MACE-MPA-0 (machine-learned potential) run on TiMoCu (P4/nmm) finished: lowest zone-center optical phonon frequency (negative if imaginary) = 96.12 cm⁻¹
HSE06 run on WCo2Pt (I-4m2), (100) face, 5.5 Å film finished: density of electronic states g(E) within roughly 0.2 eV on either side of the Fermi level = 0.302 states/eV per atom, spin polarisation near the Fermi level = -1.04 %, maximum local spin moment = 2.193 μB
HISS run on Rh3In (I4/mmm) finished: density of electronic states g(E) within roughly 0.2 eV on either side of the Fermi level = 0.332 states/eV per atom, average vF = 3.799 10⁵ m/s
mTASK run on ZnAlPS (R3m), (11-20) face, 13.4 Å film finished: CBM depth below vacuum = 3.06 eV
HSE06 run on In3Ga4Sb7 (P1), neutral vacant Sb site (VSb) (site 7 of 7), 28-atom cell finished: theoretical E_gap (HOMO-LUMO) = 0.000 eV
LDA run on ordered In0.75Ga0.25Bi (P-43m) finished: density of electronic states g(E) within roughly 0.4 eV on either side of the Fermi level = 0.469 states/eV per atom
PBEsol run on CuNi5In2 (Amm2) finished: theoretical band-gap energy = 0.00 eV
HSE06 run on ZnBi2O6 (P-31m), (11-20) surface, 10.9 Å film finished: γ_surf = 0.82 J/m^2
rev-vdW-DF2 run on WMo4S5Se5 (Cm), 2D slab, 1 layer (remark: doubtful) finished: E_vac − E_VBM = 5.82 eV
PBEsol run on Zr3Ti3CoS2 (P-62m) finished: density of electronic states g(E) within roughly 0.4 eV on either side of the Fermi level = 0.817 states/eV per atom, Voigt–Reuss–Hill shear modulus = 84.30 GPa, modulus of elasticity (Hill average) = 214.0 GPa, second-order elastic constant C11 = 249.9 GPa, second-order elastic constant C12 = 87.17 GPa, second-order elastic constant C13 = 117.7 GPa
LDA run on Al4TeSeS2 (Cm) finished: average volume per atom = 23.8 Å³/atom
PBEsol run on TiPd3Zn2 (P4/mmm), (110) face, 8.1 Å film finished: γ_surf = 1.83 J/m^2
MACE-MPA-0 (machine-learned potential) run on Au2Ag3 (Immm), (001) face, 7.2 Å film finished: γ_surf = 0.83 J/m^2
HSE06 run on YBiSe (P4/nmm), (100) face, 6.3 Å film (remark: doubtful) finished: density of electronic states g(E) within roughly 0.2 eV on either side of the Fermi level = 0.369 states/eV per atom
HSEsol run on Cu2SiS3 (Cmc21), (100) face, 10.8 Å film finished: E_vac − E_VBM = 6.00 eV
HSE06 run on Sc3GeTe2 (C2/c), (010) surface, 12.0 Å film (remark: doubtful: it includes the strain energy of another functional's geometry) finished: γ_surf = 1.39 J/m^2
r2SCAN run on La2H5 (I41/amd), neutral H self-interstitial (H_i), 28-atom cell, H-rich finished: E_form = -0.40 eV
HSE06 run on BaAl2S2Se2 (Cccm), substitutional P on the S site (PS), 1 in 8 finished: theoretical max. energy gap near EF = 2.205 eV, theoretical E_gap (HOMO-LUMO) = 1.330 eV, net μ_spin per cell = 1 μB, maximum local spin moment = 0.433 μB
PBEsol run on Co2PtNi2 (C2/m) finished: lowest zone-center optical phonon frequency (negative if imaginary) = 158.7 cm⁻¹
r2SCAN run on Hf2CoSn (P21/m) finished: unit-cell parameter a = 5.707 Å, b lattice parameter = 3.671 Å, lattice parameter c = 7.754 Å, ρ_calc = 11.43 g cm⁻³, average nearest-neighbor distance ⟨dNN⟩ = 2.587 Å, avg. distance from Sn to its 9 NNs = 2.923 Å
HSE06 run on La4CoBi2 (I4/mmm), (100) face, 12.4 Å film finished: density of electronic states g(E) within roughly 0.2 eV on either side of the Fermi level = 0.600 states/eV per atom
PBEsol run on Hf2ZrNi4Si4 (C2/m), neutral Si self-interstitial (Si_i), 33-atom cell, from the pure elements finished: E_form = 2.66 eV
PBEsol run on ScIn2Ga2N5 (Cm) (remark: doubtful) finished: orientationally averaged electronic relative permittivity εr,∞ = 7.064, isotropically averaged refractive index n(λ → ∞) = 2.658
rev-vdW-DF2 run on InAlGaSe3 (Cm) finished: harmonic mean of the directional hole effective masses = 2.084 m_0, energy of mixing ΔE_mix (reference states: InGa2Se3 and InAl2Se3, both in space group C2/m) = -3.689 meV/atom
LDA run on SbAsO3, neutral vacant Sb site (VSb) in a sheet, 30-atom cell (remark: doubtful) finished: CBM depth below vacuum = 5.93 eV
LDA run on CdI2-type hafnium ditelluride finished: density of electronic states g(E) within roughly 0.4 eV on either side of the Fermi level = 0.280 states/eV per atom
PBEsol run on Mg12AuIn3 (P4/mmm), substitutional Pb on the In site (PbIn) (site 1 of 2), 1 in 6 finished: energy of substitution = 0.06 eV
LDA run on GeSe2 (C2/m), P substituting for Se, 1 in 24 finished: net μ_spin per cell = 1 μB, maximum local spin moment = 0.663 μB
r2SCAN run on Cr2MnZnF8 (C2/m), (100) face, 6.8 Å film (remark: not the ground state) finished: magnetization M = 1.08 μB/atom
HSE06 run on V2Si2O7 (C2/m) finished: theoretical E_gap (HOMO-LUMO) = 2.808 eV, maximum local spin moment = 1.693 μB
PBEsol run on Co3Cu (R-3m), (11-20) face, 6.1 Å film finished: γ_surf = 2.65 J/m^2
PET-OMat-S (machine-learned potential) run on CeRh2Sn2 (P4/nmm), (100) face, 4.4 Å film finished: γ_surf = 0.61 J/m^2